Simulation summary

| crystal | symmetry | functional | energy of formation [eV/atom] |
|---|---|---|---|
| BiSbOS2 | Cmc21 | MACE-MPA-0 (machine-learned potential) | -0.65 |